First-principles data

Compound, Space group, Case, Functional, Remark, Result, experimental value
monoclinic SrPb4O5, C2/m, -, MACE-MPA-0 (machine-learned potential), -, lowest ω_opt(Γ) (< 0 if imaginary) 22.31 cm⁻¹, -
orthorhombic W2IrPt, Pmmm, -, LAK, doubtful: it includes the strain energy of another functional's geometry, enthalpy of formation -0.21 eV per atom, -
monoclinic C10H4F3NO2S, P2_1/c, at 6 GPa, r²SCAN+D3(BJ), -, d_max from F to its first coordination shell 1.350 Å; ΔV/V0 -19.38 %, -
trigonal BaPb2Te3, P-3m1, -, rMS-RPBEl, -, harmonic mean of the directional hole effective masses 0.340 mₑ, -
Fe2B, I4/mcm, at 3 GPa, MVS, -, net magnetization 1.53 μB per atom, "Fe2B (I4/mcm) at ambient pressure: saturation moment per atom = 1.27 μB (0 K, absolute saturation)"
monoclinic Ba2Mo3O8, C2/m, -, DFT (PBEsol), -, calculated electronic band gap 0.00 eV, -
tetragonal WHfO4, P4/nbm, -, rMS-RPBEl, "doubtful: a missing or small moment may come from starting with too little spin, or none", D(E) averaged from about 0.4 eV below to about 0.4 eV above EF 0.605 states/eV per atom, -
tetragonal Li2EuGeS4, I-42m, ε_biax = +1.5% in the (100) plane, M05-2X, -, highest spin moment of any atom 6.873 μB, -
monoclinic CdGe2O2Cl2, C2/m, -, rev-vdW-DF2, -, calculated Eg^dir 2.345 eV, -
monoclinic NiCu6, C2/m, -0.75% [010] uniaxial strain, GFN1-xTB (tight binding), -, "E_strain 0.067 meV/atom; σ (uniaxial, tension positive) -0.458 GPa", -
rhombohedral Ta2W4Mo, R-3m, +2.4% [0001] uniaxial strain, PET-OMat-S (machine-learned potential), -, volume 16.7 Å³ per atom, -
tetragonal Ti8Mn3Ag, P4/mmm, -, DFT (PBEsol), -, volume 14.6 Å³ per atom, -